Simulation summary

rhombohedral Pd4Th3 (R-3)
functional: r2SCAN+rVV10
magnetization M: 0.00 μ_B/atom

cubic BiPbLi2 (Fm-3m)
functional: r²SCAN
magnetization M: 0.00 μ_B/atom

tetragonal Pd4Zr3As4 (I-42m)
functional: r2SCAN+rVV10
magnetization M: 0.00 μ_B/atom

TaIr2Zn (Fm-3m)
functional: GGA-PBE
magnetization M: 0.00 μ_B/atom